* Pb₅S₄Se (I4/mmm): BEEF-vdW formation energy -0.63 eV per atom
* SrPtSn2Si (I4mm): r2SCAN+rVV10 formation energy -0.66 eV per atom